Simulation summary

We ran HSE on antisite carbon on the silicon sublattice paired with a substitutional titanium impurity at the silicon site in 4H-SiC (4H polytype, charge -1, spin 1/2, on the quasi-cubic site of Si and the quasi-cubic site of Si, about C1 symmetry, nucleus: Ti with 4 C at 2.05 to 2.10 Å, part of the defect and with the most spin) (remark: not checked against measurements) and found that its e²qQ/h of ⁴⁷Ti is 28.5 MHz and its η_EFG is 0.53.

We ran r²SCAN on HSE06 geometries on N on O's site next to Ti on In's site in bixbyite In2O3 (Ia-3) (charge +3, spin 1/2, on the In site with 6 O at a mean 2.19 Å, about C1 symmetry, nucleus: Ti with 5 O at 1.94 to 2.00 Å and 1 N at 1.97 Å, part of the defect, 1.97 Å from the atom with the most spin) (remark: not checked against measurements) and found that its e²qQ/h of ⁴⁷Ti is 44.6 MHz.

We ran DD-PBE0 on HSE06 geometries on a substitutional aluminum impurity at the titanium site paired with a substitutional fluorine impurity at the oxygen site in rutile TiO2 (charge -1, spin 1/2, about C1 symmetry, nucleus: Ti with 6 O at 1.88 to 2.06 Å, 2.89 Å from the atom with the most spin) (remark: not checked against measurements) and found that its e²qQ/h of ⁴⁷Ti is 17.3 MHz.

We ran r²SCAN on HSE06 geometries on a substitutional silicon impurity at the aluminum site paired with a substitutional titanium impurity at the aluminum site in AlN (charge +1, spin 1/2, about C1 symmetry, nucleus: Ti with 4 N at 1.95 to 2.06 Å, part of the defect and with the most spin) (remark: not checked against measurements) and found that its e²qQ/h of ⁴⁷Ti is 30.7 MHz.

We ran r²SCAN on HSE06 geometries on N on O's site next to Ti on Mg's site in MgO (Fm-3m) (charge 0, spin 1/2, about C4v symmetry, nucleus: Ti with 1 N at 1.89 Å and 5 O at 2.13 to 2.20 Å, part of the defect and with the most spin) (remark: not checked against measurements) and found that its e²qQ/h of ⁴⁷Ti is 1.81 MHz.

When a substitutional titanium impurity at the gallium site in β-Ga2O3 (charge 0, spin 1/2, on the Ga site with 6 O at a mean 2.00 Å, about Cs symmetry, nucleus: Ti with 6 O at 1.96 to 2.14 Å, part of the defect and with the most spin) is calculated with PBEsol on HSE06 geometries (remark: not checked against measurements), the e²qQ/h of ⁴⁷Ti is 19.1 MHz.

We ran HSE on a substitutional titanium impurity at the yttrium site in C-type Y2O3 (charge 0, spin 1/2, on the Y site with 6 O at a mean 2.28 Å, about S6 symmetry, nucleus: Ti with 6 O at 2.14 to 2.16 Å, part of the defect and with the most spin) (remark: not checked against measurements) and found that its e²qQ/h of ⁴⁷Ti is -29.5 MHz and its η_EFG is 0.00.